First-principles data

LiRhAl2 (Fm-3m) / PBE / magnetic moment: 0.00 μ_B/atom
Ba2Sb (I-42d) / r²SCAN+rVV10 / magnetic moment: 0.00 μ_B/atom